Calculated properties

AlSiCN in Pmn21
functional: DFT-r2SCAN
theoretical lowest direct bandgap: 1.90 eV